Crystal	Case	Theory	Remark	Result
OH-terminated amorphous HfO2 (6.7 OH nm⁻²)	reaction [C2F3O2]* + HfCl4 → Cl* + [C2F3O2]HfCl3* at a full inhibitor layer of CF3COOH (bound by CF3COOH + OH* → C2O2F3* + H2O; 4.2 per nm²), less one molecule per cell,, supercell area 1.19 nm², p_gas = 10 Pa	transition-state theory on r²SCAN+rVV10	not checked against measurements; an unconfirmed saddle; one patch of a glass that a learned potential made; the product can fall back, so it assumes a further step that takes 1 s; with estimated vibrations	log10 of the net rate per site in s⁻¹, ignoring competing reactions (150 °C) -8.2; log10 of the net rate per site in s⁻¹, ignoring competing reactions (250 °C) -9.4; log10 of the net rate per site in s⁻¹, ignoring competing reactions (350 °C) -10.2
Ne–Cl pair (neutral atoms, isolated)	lowest-energy state found, classical scattering from the repulsive branch, as a function of c.m. collision energy	scalar-relativistic r²SCAN	not checked against measurements	momentum-transfer cross section (at 100 eV) 2.31 Å²; momentum-transfer cross section (at 300 eV) 1.31 Å²; momentum-transfer cross section (at 1000 eV) 0.601 Å²; momentum-transfer cross section (at 3000 eV) 0.238 Å²